| Compound | Symmetry | System | Method | Result |
|---|---|---|---|---|
| SiGe5N8 | Pm | under +5.4% shear between [001] and [010] | HSE06 | calculated direct band gap 4.204 eV; energy relative to the unstrained structure 8.726 meV atom⁻¹; tangential stress 4.336 GPa |
| Sc6CoNi | Pmmm | - | r²SCAN | near-Fermi-level density of states (DOS, window half-width ≈ 0.4 eV) 0.822 states/eV per atom; DOS spin polarization near EF 35.04 %; largest atomic spin magnetic moment 1.285 Bohr magnetons |
| C16H22Br6F2N2Si | P-1 | - | r2SCAN+D3(BJ) | calculated direct band gap 2.808 eV |
| AuS2Br | C2221 | - | RPA@r2SCAN | formation energy -0.09 eV atom⁻¹ |